| Formula | Space group | System | Theory | Remark | Result |
|---|---|---|---|---|---|
| Sc7CBr12 | R3, No. 146 | (13-41) facet, terminated by 3 Br (out of CBr12), with 3 Sc, CBr9 (out of CBr12) and 3 Sc beneath, from the bulk band edges | r2SCAN+rVV10 | - | electron affinity (EA) 4.33 eV |
| ScAsS3 | Pnma, No. 62 | substitutional Zr on the Sc site, in the growth that favours it most | r2SCAN+rVV10 with HSE06 band edges | further charges may be stable | energy of defect formation with the Fermi level at the gap centre -0.07 eV |
| MoxCr1−xSi2 (x = 0.238) | P6222, No. 180 | disordered solid solution | r²SCAN | - | average volume per atom 12.0 Å^3/atom |
| NaDySe2 | R-3m, No. 166 | substitutional As on the Se site | r2SCAN+rVV10 with HSE06 band edges | further charges may be stable | no. of unpaired e⁻ (charge 0) 1; no. of unpaired e⁻ (charge -1) 0.00 |
| rhombohedral LaAlO3 | R-3c | Mg on La's site, in the growth that favours it most | r2SCAN with HSE06 band edges | - | formation energy E_f of the defect with charge +1 for a Fermi level at the top of the valence band 2.74 eV; formation energy E_f of the defect with charge 0 for a Fermi level at the top of the valence band 3.12 eV; formation energy E_f of the defect with charge -1 for a Fermi level at the top of the valence band 3.91 eV |
| Rb2AgAsS4 | P-1, No. 2 | (10-1) facet, Ag-terminated, with Rb2S2 beneath | r2SCAN+rVV10 | - | surface relaxation Δz of the outer Ag atoms (relative to the slab center, outward positive) -0.89 angstrom |
| Na8Ga2O7 | P21/c, No. 14 | O-site vacancy, site 4e at 0.04 0.65 0.61, in the growth that favours it most | r2SCAN with HSE06 band edges | further charges may be stable | formation energy E_f of the defect with charge +2 for a Fermi level at the top of the valence band -3.93 eV; formation energy E_f of the defect with charge +1 for a Fermi level at the top of the valence band -1.96 eV; formation energy E_f of the defect with charge 0 for a Fermi level at the top of the valence band 0.60 eV |
| gillespite-type CaCrSi4O10 | - | interchange of one Ca atom and one Cr atom, charge: 0 | r2SCAN+U | - | site-exchange energy for two neighboring atoms 1.96 eV |